Simulation summary

hafnium titanate (space group I$\bar{4}$m2, #119) (under 10 GPa) was studied in GLLB-SC, where its computed band gap E$_g$ equals 4.39 eV. In the lab, HfTiO4 (orthorhombic, Pbcn) shows an optical gap of 3.42 eV (film, as deposited, indirect allowed transition, XPS Hf:Ti 0.48:0.52, optical absorption).